Calculated properties

1. a-InGaZnO₄ (cooling rate 270 K/ps), In atom (bonded to 4 O; to 5 O without the defect; 2.51 Å from the defect) at an O vacancy (charge 0; the missing O was bonded to 1 In, 2 Ga and 1 Zn; nearest metals Ga at 1.5 Å, Zn at 1.7 Å, Ga at 2.4 Å, In at 2.5 Å and In at 3.5 Å): HSE06 on r2SCAN geometries (remark: such values missed their lab check, which had only other elements; a learned potential made the glass) nuclear quadrupole interaction constant C_Q(¹¹⁵In) 185 MHz
2. a-In₂O₃, In atom (bonded to 6 O at 2.11 to 2.31 Å) (the 3rd highest in coupling of 3 such), defect-free, quenched sample 3: LAK on r2SCAN geometries (remark: such values missed their lab check, which had only other elements; a learned potential made the glass) nuclear quadrupole interaction constant C_Q(¹¹⁵In) -129 MHz
3. amorphous 2:2:1 indium-gallium-zinc oxide, In atom (bonded to 6 O; 3.91 Å from the defect) at interstitial H (charge +1; as a hydroxyl; nearest metals Ga at 2.4 Å, Zn at 2.5 Å, Ga at 2.5 Å, Ga at 2.8 Å and In at 2.9 Å): LAK on r2SCAN geometries (remark: such values missed their lab check, which had only other elements; a learned potential made the glass; includes a lasting rearrangement of the glass; the sign means little, as η is near 1) nuclear quadrupole interaction constant C_Q(¹¹⁵In) -117 MHz
4. amorphous 4:1:1 indium-gallium-zinc oxide, In atom (bonded to 5 O; 2.62 Å from the defect) at interstitial H (charge -1; as H on metal; nearest metals In at 1.8 Å, Zn at 2.1 Å, In at 2.6 Å, Zn at 2.8 Å and In at 3.0 Å): LAK on r2SCAN geometries (remark: such values missed their lab check, which had only other elements; a learned potential made the glass; usually not the lowest form at this charge) nuclear quadrupole interaction constant C_Q(¹¹⁵In) 153 MHz
5. amorphous In-Zn oxide (In:Zn = 1:1), In atom (neighbours O at 2.06, 2.16, 2.27 and 2.36 Å; H at 1.83 and 2.04 Å; nearest metal Zn at 3.38 Å; 1.83 Å from the defect) at an O vacancy holding two H (charge 0; as two H on metals; the missing O was bonded to 4 In; nearest metals In at 2.1 Å, In at 2.1 Å, In at 2.3 Å, In at 2.5 Å and In at 3.5 Å): LAK on r2SCAN geometries (remark: such values missed their lab check, which had only other elements; a learned potential made the glass; includes a lasting rearrangement of the glass) nuclear quadrupole interaction constant C_Q(¹¹⁵In) -293 MHz, asymmetry parameter η of the electric field gradient tensor 0.57
6. amorphous In-Ga-Zn oxide (In:Ga:Zn = 2:1:1), In atom (bonded to 6 O; to 5 O without the defect; 2.56 Å from the defect) at interstitial H (charge +1; as a hydroxyl; nearest metals Zn at 2.5 Å, In at 2.6 Å, In at 2.7 Å, In at 2.9 Å and In at 3.2 Å): LAK on r2SCAN geometries (remark: such values missed their lab check, which had only other elements; a learned potential made the glass) nuclear quadrupole interaction constant C_Q(¹¹⁵In) 233 MHz
7. amorphous In-Ga-Zn oxide (In:Ga:Zn = 4:2:3), In atom (bonded to 6 O at 2.10 to 2.31 Å), defect-free, quenched sample 1: r2SCAN (remark: such values missed their lab check, which had only other elements; a learned potential made the glass) nuclear quadrupole interaction constant C_Q(¹¹⁵In) 139 MHz, asymmetry parameter η of the electric field gradient tensor 0.37
8. amorphous 3:1:1 indium-gallium-zinc oxide, In atom (bonded to 7 O; to 5 O without the defect; 3.30 Å from the defect) at interstitial H (charge -1; as a hydroxyl; nearest metals Ga at 2.5 Å, In at 2.7 Å, In at 3.0 Å, In at 3.0 Å and In at 3.3 Å): LAK on r2SCAN geometries (remark: such values missed their lab check, which had only other elements; a learned potential made the glass; it may ionize in a larger cell; metals trap two of the electrons, and in HSE06 such forms are almost never as stable as charge +1; includes a lasting rearrangement of the glass; the sign means little, as η is near 1) nuclear quadrupole interaction constant C_Q(¹¹⁵In) -228 MHz
9. amorphous 1:2:1 indium-gallium-zinc oxide, In atom (bonded to 5 O; 3.88 Å from the defect) at an O vacancy holding one H (charge +1; as H on metal; the missing O was bonded to 1 In, 1 Ga and 1 Zn; nearest metals Ga at 1.7 Å, Zn at 1.9 Å, In at 2.9 Å, Zn at 3.5 Å and Ga at 3.5 Å): HSE06 on r2SCAN geometries (remark: such values missed their lab check, which had only other elements; a learned potential made the glass; includes a lasting rearrangement of the glass) nuclear quadrupole interaction constant C_Q(¹¹⁵In) 236 MHz
10. amorphous 5:1:6 indium-gallium-zinc oxide, In atom (bonded to 5 O and 1 H; to 6 O without the defect; 2.09 Å from the defect) at an O vacancy holding two H (charge +2; as one H on metal and a hydroxyl; the missing O was bonded to 3 In; nearest metals In at 2.0 Å, In at 2.3 Å, In at 2.6 Å, In at 2.9 Å and In at 3.3 Å): r2SCAN (remark: such values missed their lab check, which had only other elements; a learned potential made the glass) nuclear quadrupole interaction constant C_Q(¹¹⁵In) -299 MHz, asymmetry parameter η of the electric field gradient tensor 0.68
11. amorphous 1:4:1 indium-gallium-zinc oxide, In atom (bonded to 6 O; 3.69 Å from the defect) at interstitial H (charge +1; as a hydroxyl; nearest metals Ga at 2.5 Å, Ga at 2.5 Å, Ga at 2.7 Å, Ga at 2.7 Å and Ga at 2.8 Å): HSE06 on r2SCAN geometries (remark: such values missed their lab check, which had only other elements; a learned potential made the glass) nuclear quadrupole interaction constant C_Q(¹¹⁵In) 251 MHz
12. amorphous 10:1:1 indium-gallium-zinc oxide, In atom (bonded to 6 O at 2.14 to 2.25 Å), defect-free, quenched sample 4: r2SCAN (remark: such values missed their lab check, which had only other elements; a learned potential made the glass) nuclear quadrupole interaction constant C_Q(¹¹⁵In) 145 MHz, asymmetry parameter η of the electric field gradient tensor 0.40
13. amorphous In-Ga-Zn oxide (In:Ga:Zn = 2:3:1), In atom (bonded to 5 O at 2.13 to 2.18 Å), defect-free, quenched sample 1: LAK on r2SCAN geometries (remark: such values missed their lab check, which had only other elements; a learned potential made the glass) nuclear quadrupole interaction constant C_Q(¹¹⁵In) -149 MHz
14. amorphous 2:1:2 indium-gallium-zinc oxide, In atom (bonded to 5 O at 2.08 to 2.28 Å), defect-free, quenched sample 2: LAK on r2SCAN geometries (remark: such values missed their lab check, which had only other elements; a learned potential made the glass) nuclear quadrupole interaction constant C_Q(¹¹⁵In) -230 MHz
15. amorphous 3:1:2 indium-gallium-zinc oxide, In atom (bonded to 5 O at 2.09 to 2.34 Å), defect-free, quenched sample 5: LAK on r2SCAN geometries (remark: such values missed their lab check, which had only other elements; a learned potential made the glass; the sign means little, as η is near 1) nuclear quadrupole interaction constant C_Q(¹¹⁵In) 170 MHz
16. amorphous In-Zn oxide (In:Zn = 2:1), In atom (bonded to 6 O; 2.57 Å from the defect) at interstitial H (charge +1; as a hydroxyl; nearest metals Zn at 2.3 Å, In at 2.6 Å, In at 2.6 Å, Zn at 2.6 Å and In at 2.9 Å): LAK on r2SCAN geometries (remark: such values missed their lab check, which had only other elements; a learned potential made the glass) nuclear quadrupole interaction constant C_Q(¹¹⁵In) -289 MHz
17. amorphous In-Zn-O with In:Zn = 1:2, In atom (bonded to 6 O at 2.09 to 2.49 Å), defect-free, quenched sample 2: HSE06 on r2SCAN geometries (remark: such values missed their lab check, which had only other elements; a learned potential made the glass; the sign means little, as η is near 1) nuclear quadrupole interaction constant C_Q(¹¹⁵In) -161 MHz